Calculated properties

O-vacancy defect near the interface between HfO₂ and GaAs(110), in amorphous HfO₂, 2.0 Å from interface 1, where the upper (110) face of GaAs meets HfO₂, with 3 bonds to Hf; HSE06 (remark: one site in one model; one charge is only metastable; the glass itself may hold the carrier; this method missed its lab check); ε_vert(-1→0) − E_VBM(GaAs): 1.01 eV; lattice relaxation energy following the vertical -1 → 0 transition: 0.50 eV; configuration coordinate displacement ΔQ for the 0/-1 transition: 3.1 amu^½ Å
one CH4 molecule on free-standing monolayer h-BN with a triangular 16-atom hole (ten B and six N) whose 12 rim atoms are replaced by O, the relaxed defect's faces differ, one named the top side; HSE06-D3(BJ) on r2SCAN+rVV10 geometries (remark: r2SCAN+rVV10 missed its lab check on the few such cases measured); energy of the upper-side physisorbed state relative to the separated gas and sheet, negative if bound: -0.112 eV
monoclinic HfO₂, In_Hf–Si_Hf center, charge state 0, total spin 1/2, approximate point group C1; HSE06 (remark: a lower, rearranged state exists); combined contribution of all hafnium atoms to the net spin magnetisation: -0.02 electrons; combined contribution of all indium atoms to the net spin magnetisation: 0.00 electrons; combined contribution of all oxygen atoms to the net spin magnetisation: 1.02 electrons; combined contribution of all silicon atoms to the net spin magnetisation: 0.00 electrons
amorphous In-Zn oxide (In:Zn = 5:1), O atom (neighbours In at 2.08 Å (which has 5 O), Zn at 2.11 Å (4 O), In at 2.20 Å (5 O), In at 2.36 Å (6 O); 2.85 Å from the defect) at an O vacancy (charge 0; the missing O was bonded to 2 In and 1 Zn; nearest metals Zn at 1.7 Å, In at 2.1 Å, In at 2.5 Å, Zn at 2.7 Å and In at 3.0 Å), 1 eV broadening, energy scale calibrated to ZnO's measured peak; LAK with a full core hole on r2SCAN geometries (remark: not checked against measurements; a learned potential made the glass; it may ionize in a larger cell); O K-edge σ_abs at peak 1 of 3: 1.21 Mb; O K-edge XAS peak cross-section (peak 2 of 3): 0.57 Mb; O K-edge absorption cross section at the 3rd of 3 peaks: 0.38 Mb
interstitial Sb in amorphous Ru₄₆W₂₈N₂₆, relaxed from the largest voids, site-averaged; r²SCAN (remark: a learned potential made the glass); Sb Bader charge in the transition state for the lowest-barrier migration hop: 0.35 e; VB(Sb) at the TS of the lowest-Ea hop: 19.2 Å³; magnetic moment on Sb at the transition state for the lowest-energy-barrier hop: 0 μB; d_min(Sb–X), X = any atom, at the lowest-energy-barrier saddle point: 2.51 Å
thermal ALD of TiSi2 on Si-terminated C49-TiSi2(021) (axes a < c < b) from TiF4, then Si3H8, doses: 10 Pa for 2 s then 100 Pa for 10 s, with 5 s purges; a mean-field microkinetic model on optB88-vdW//rev-vdW-DF2 (worse than guessing on published processes) (remark: this model missed its lab check; some by-products' volatility is assumed; a dose's limit may be the assumed depth at some temperatures); minimum temperature of the ALD window, scanned from 50 to 400 °C: 150 °C; upper edge of the ALD window within the scanned range of 50 to 400 °C: 400 °C
a 3-atom Ti cluster on bare RuAl(110), lowest form found, unreacted with the surface; RPBE (remark: the same calculation in r2SCAN+rVV10 missed its lab check); binding energy per atom relative to isolated adatoms (positive = bound): -0.23 eV; adatom detachment energy (one atom, final state an isolated adatom): -0.46 eV; formation energy per atom relative to the bulk metal: -0.33 eV; per-atom atomization energy of the supported cluster, to free atoms and the bare surface: 5.14 eV
wurtzite BeO (P6₃mc), Sr_Be, under the most favourable growth conditions for the dopant, Δμ_Sr = -0.1 eV and Δμ_Be = -0.05 eV relative to the elemental phases; r2SCAN with HSE06 band edges (remark: not converged with the cell's size; not checked against measurements); E_form at the VBM (q = 0): 5.72 eV; E_form at the VBM (q = -1): 15.07 eV; E_form at the VBM (q = -2): 23.82 eV; formation energy for EF in the middle of the band gap: 5.72 eV